With r²SCAN+rVV10, we obtain for the (110) surface plane of cubic LiPtZn2 (No. 225) a surface energy of 1.41 J/m2.
With HSE06, we obtain for Sc2SiO5 (C2/c) a volume of 12.0 Å³/atom.
Calculations on triclinic HfGe2MoTe3O2F16 (No. 1) with r²SCAN+rVV10 yield a volume of 15.9 Å³/atom.
Calculations on Ac4PoTe5 (Pmc21) with r²SCANh yield a calculated band gap of 1.12 eV.
With r²SCAN, we obtain for orthorhombic AgZn6AlTe2S6 (No. 42) a magnetic moment of 0.00 μB/atom.
Calculations on ScFe3Si2 (P6/mmm) with r²SCAN yield a volume of 13.4 Å³/atom.
With r²SCAN, we obtain for cubic Ni13Pt8Si2B6 (No. 225) a volume of 11.1 Å³/atom.
Calculations on monoclinic (NH4)2NaAgZn4F12 (No. 6) with r²SCAN yield a magnetic moment of 0.00 μB/atom.